Compound; Symmetry; Theory; one-shot GW electron affinity at the most stable facet [eV]; G0W0 ionization potential of the most stable surface [eV]
Sc11Nb3O24(12-1) slab; P1; G0W0@r2SCAN, with the vacuum from r2SCAN; 2.88; 8.07